1. YSc3O6 (space group Ia-3): r2SCAN meta-GGA mean surface energy of the equilibrium shape 1.072 J/m², share of the equilibrium shape on its main form of face 100 %, flatness of the equilibrium shape 1, elongation of the equilibrium shape 1, sphericity of the equilibrium shape 0.85, formation energy of a 5 nm particle -3.710 eV per atom
2. La2Zn5In (space group Amm2): r2SCAN meta-GGA mean surface energy of the equilibrium shape 1.056 J/m², share of the equilibrium shape on its main form of face 27 %, flatness of the equilibrium shape 1.03, elongation of the equilibrium shape 1.03, sphericity of the equilibrium shape 0.96, formation energy of a 5 nm particle -0.246 eV per atom
3. Ti₅In₂O₂ (space group Imma): DFT (PBEsol) mean surface energy of the equilibrium shape 1.51 J/m², share of the equilibrium shape on its main form of face 26 %, flatness of the equilibrium shape 1.03, elongation of the equilibrium shape 1.13, sphericity of the equilibrium shape 0.95, formation energy of a 5 nm particle -1.092 eV per atom
4. Zr₃CTe (space group Pnma): r2SCAN+rVV10 mean surface energy of the equilibrium shape 1.71 J/m², share of the equilibrium shape on its main form of face 19 %, flatness of the equilibrium shape 1.04, elongation of the equilibrium shape 1.08, sphericity of the equilibrium shape 0.96, formation energy of a 5 nm particle -0.553 eV per atom
5. Hf₂TiO₆ (space group Pbcn): r2SCAN+rVV10 mean surface energy of the equilibrium shape 1.59 J/m², flatness of the equilibrium shape 1.12, elongation of the equilibrium shape 1.04, formation energy of a 5 nm particle -3.535 eV per atom
6. Ba₄TiN₄ (space group P1̄): r2SCAN meta-GGA mean surface energy of the equilibrium shape 0.53 J/m², share of the equilibrium shape on its main form of face 24 %, flatness of the equilibrium shape 1.23, elongation of the equilibrium shape 1.222, sphericity of the equilibrium shape 0.89, formation energy of a 5 nm particle -0.928 eV per atom
7. YZr₃N₄ (space group Cmmm): r2SCAN meta-GGA mean surface energy of the equilibrium shape 1.466 J/m², flatness of the equilibrium shape 1, elongation of the equilibrium shape 1, sphericity of the equilibrium shape 0.81, formation energy of a 5 nm particle -1.770 eV per atom
8. RhPd5 (space group P-3m1): r2SCAN+rVV10 mean surface energy of the equilibrium shape 2.03 J/m², flatness of the equilibrium shape 1.04, elongation of the equilibrium shape 1, sphericity of the equilibrium shape 0.93, formation energy of a 5 nm particle 0.263 eV per atom
9. ZrGeO4 (space group I41/amd): r2SCAN meta-GGA mean surface energy of the equilibrium shape 1.184 J/m², share of the equilibrium shape on its main form of face 54 %, flatness of the equilibrium shape 1, elongation of the equilibrium shape 1.61, sphericity of the equilibrium shape 0.87, formation energy of a 5 nm particle -2.660 eV per atom
10. HgCd3Te4 (space group P-4m2): r2SCAN+rVV10 mean surface energy of the equilibrium shape 0.31 J/m², share of the equilibrium shape on its main form of face 37 %, flatness of the equilibrium shape 1.498, elongation of the equilibrium shape 1, sphericity of the equilibrium shape 0.88, formation energy of a 5 nm particle -0.333 eV per atom
11. Ti₃Cu₂ (space group P4/nmm): r2SCAN meta-GGA mean surface energy of the equilibrium shape 2.075 J/m², share of the equilibrium shape on its main form of face 40 %, flatness of the equilibrium shape 1.1, elongation of the equilibrium shape 1, sphericity of the equilibrium shape 0.95, formation energy of a 5 nm particle 0.128 eV per atom
12. Sc₂Mg₄C (space group R3̄m): r2SCAN meta-GGA mean surface energy of the equilibrium shape 0.83 J/m², flatness of the equilibrium shape 1.24, elongation of the equilibrium shape 1, formation energy of a 5 nm particle -0.098 eV per atom
13. CdGa2SnAs4 (space group I-4): r2SCAN+rVV10 mean surface energy of the equilibrium shape 0.78 J/m², share of the equilibrium shape on its main form of face 52 %, flatness of the equilibrium shape 1, elongation of the equilibrium shape 1, sphericity of the equilibrium shape 0.95, formation energy of a 5 nm particle -0.138 eV per atom
14. Cd₂MnTe₃ (space group P3m1), face: (0 1 4): r2SCAN+rVV10 mean surface energy of the equilibrium shape 0.42 J/m², flatness of the equilibrium shape 1
15. La4Zn3O9 (space group P21/c): r2SCAN meta-GGA (remark: with most of the surface rearranged) mean surface energy of the equilibrium shape 0.81 J/m², share of the equilibrium shape on its main form of face 46 %, flatness of the equilibrium shape 1.1, elongation of the equilibrium shape 1.002, sphericity of the equilibrium shape 0.89, formation energy of a 5 nm particle -2.749 eV per atom
16. Pd₇Cu (space group Fm3̄m): DFT (PBEsol) mean surface energy of the equilibrium shape 1.80 J/m², share of the equilibrium shape on its main form of face 55.2 %, flatness of the equilibrium shape 1, elongation of the equilibrium shape 1, sphericity of the equilibrium shape 0.94, formation energy of a 5 nm particle 0.169 eV per atom
17. HfTaB₃ (space group Cmcm): r2SCAN+rVV10 mean surface energy of the equilibrium shape 2.88 J/m², share of the equilibrium shape on its main form of face 41 %, flatness of the equilibrium shape 1.07, elongation of the equilibrium shape 1.03, sphericity of the equilibrium shape 0.92, formation energy of a 5 nm particle -0.590 eV per atom
18. La₄SnTe₃ (space group Pm3̄m): r2SCAN+rVV10 mean surface energy of the equilibrium shape 0.64 J/m², flatness of the equilibrium shape 1, elongation of the equilibrium shape 1, formation energy of a 5 nm particle -1.464 eV per atom
19. La₃BiO₆ (space group P2₁/m): r2SCAN meta-GGA mean surface energy of the equilibrium shape 0.70 J/m², share of the equilibrium shape on its main form of face 46 %, flatness of the equilibrium shape 1.14, elongation of the equilibrium shape 1.014, formation energy of a 5 nm particle -2.975 eV per atom
20. YGa (space group Cmcm): DFT (PBEsol) mean surface energy of the equilibrium shape 1.13 J/m², share of the equilibrium shape on its main form of face 49 %, flatness of the equilibrium shape 1.236, elongation of the equilibrium shape 1.06, sphericity of the equilibrium shape 0.89, formation energy of a 5 nm particle -0.479 eV per atom
21. Sc₄TaN₅ (space group R3̄m): r2SCAN meta-GGA mean surface energy of the equilibrium shape 1.422 J/m², share of the equilibrium shape on its main form of face 100 %, flatness of the equilibrium shape 1, elongation of the equilibrium shape 1, sphericity of the equilibrium shape 0.81, formation energy of a 5 nm particle -1.860 eV per atom
22. InMoO4 (space group P2/c): r2SCAN+rVV10 mean surface energy of the equilibrium shape 0.732 J/m², share of the equilibrium shape on its main form of face 48 %, flatness of the equilibrium shape 1.06, elongation of the equilibrium shape 1.1, sphericity of the equilibrium shape 0.88, formation energy of a 5 nm particle -1.941 eV per atom
23. GaCrO₃ (space group R3̄): r2SCAN meta-GGA mean surface energy of the equilibrium shape 1.57 J/m², share of the equilibrium shape on its main form of face 40 %, flatness of the equilibrium shape 1.41, elongation of the equilibrium shape 1, sphericity of the equilibrium shape 0.91, formation energy of a 5 nm particle -2.118 eV per atom
24. breithauptite (nickel antimonide) (space group P6₃/mmc): r2SCAN meta-GGA (remark: with most of the surface rearranged) mean surface energy of the equilibrium shape 0.906 J/m², share of the equilibrium shape on its main form of face 43 %, flatness of the equilibrium shape 1, elongation of the equilibrium shape 1.12, sphericity of the equilibrium shape 0.95, formation energy of a 5 nm particle -0.133 eV per atom
25. niobium monosulfide (space group P6̄m2): r2SCAN+rVV10 (remark: with most of the surface rearranged) mean surface energy of the equilibrium shape 1.40 J/m², share of the equilibrium shape on its main form of face 54 %, flatness of the equilibrium shape 1, elongation of the equilibrium shape 1.03, sphericity of the equilibrium shape 0.97, formation energy of a 5 nm particle -0.946 eV per atom
26. aluminium tantalate (space group C2/m): r2SCAN meta-GGA mean surface energy of the equilibrium shape 1.01 J/m², share of the equilibrium shape on its main form of face 33 %, flatness of the equilibrium shape 1.09, elongation of the equilibrium shape 1.04, sphericity of the equilibrium shape 0.85, formation energy of a 5 nm particle -3.097 eV per atom
27. Ti₂Ta₃Mo₄ (space group I4/mmm): r2SCAN meta-GGA mean surface energy of the equilibrium shape 2.25 J/m², share of the equilibrium shape on its main form of face 38.2 %, flatness of the equilibrium shape 1.64, elongation of the equilibrium shape 1, sphericity of the equilibrium shape 0.88, formation energy of a 5 nm particle 0.183 eV per atom
28. Mg₂HgS₃ (space group Cmc2₁): r2SCAN+rVV10 mean surface energy of the equilibrium shape 0.627 J/m², share of the equilibrium shape on its main form of face 31 %, flatness of the equilibrium shape 1.02, formation energy of a 5 nm particle -1.041 eV per atom
29. BaPd₂Al₃ (space group P6/mmm): r2SCAN+rVV10 mean surface energy of the equilibrium shape 1.062 J/m², share of the equilibrium shape on its main form of face 30 %, flatness of the equilibrium shape 1, elongation of the equilibrium shape 1.16, sphericity of the equilibrium shape 0.97, formation energy of a 5 nm particle -0.444 eV per atom
30. MnIrO₄ (space group Cmmm): r2SCAN+rVV10 mean surface energy of the equilibrium shape 1.81 J/m², share of the equilibrium shape on its main form of face 39 %, flatness of the equilibrium shape 1.37, elongation of the equilibrium shape 1.085, sphericity of the equilibrium shape 0.91, formation energy of a 5 nm particle -1.346 eV per atom
31. SrIn₂Bi₂ (space group P6₃/mmc): DFT (PBEsol) (remark: with most of the surface rearranged) mean surface energy of the equilibrium shape 0.457 J/m², share of the equilibrium shape on its main form of face 39 %, flatness of the equilibrium shape 1, elongation of the equilibrium shape 1.15, sphericity of the equilibrium shape 0.95, formation energy of a 5 nm particle -0.219 eV per atom
32. Ca₄Au₃Bi (space group Pmm2): r2SCAN+rVV10 mean surface energy of the equilibrium shape 0.69 J/m², flatness of the equilibrium shape 1.086, elongation of the equilibrium shape 1.08, sphericity of the equilibrium shape 0.90, formation energy of a 5 nm particle -0.669 eV per atom